Simulation summary

Y6CrGe2S14 [P1] by DFT-r2SCAN => conduction-band effective mass 8.10 m₀
CaPb₃Br₈ [R3̄m] by r2SCAN+rVV10 => conduction-band effective mass 0.49 m₀